m-HfO2, Mg_Hf center, defect charge -2, conc. 1E20 cm-3, w/o free-carrier scattering, directional avg. by PBEsol (partly with r2SCAN force constants) + T-matrix and Boltzmann transport (remark: the same calculation in r2SCAN missed its lab check on dopants that give free carriers; the host's anharmonic force constants fit less well than usual) → lattice thermal conductivity at 300 K (with only the defect's mass change) 12.3 W/(m K)
the gas-phase dissociative electron attachment e⁻ + YCl3(C2H4) → YCl3⁻ + C2H4 by ωB97M-V//ωB97X-D3(BJ) (remark: not checked against measurements) → thermochemical threshold energy at 0 K -0.64 eV
neutral Hf atom interacting with a neutral Re atom in vacuum, lowest electronic state found, head-on collision, vs. center-of-mass energy by scalar-relativistic Hartree-Fock (remark: not checked against measurements) → distance of closest approach (at 300 eV) 0.976 Å, distance of closest approach (at 1000 eV) 0.753 Å, distance of closest approach (at 3000 eV) 0.575 Å
Ru(0001) surface with a monolayer of hydrogen adsorbed at fcc hollow sites, C atom (in C6H12; bonded to 3 H and C; one of 2 alike) of reacted 3-hexyne (turned into C6H11 (with H from the slab, on H and Ru)), surface coverage 0.99 nm⁻² by r2SCAN on r2SCAN+rVV10 geometries (remark: other products may be lower) → Bader charge of C (ground state) -0.01 e, Bader charge of C (with the core hole, counting its charge) -1.10 e, adsorbate's gain of Bader electrons with the core hole (which overstates the charge transfer) 0.46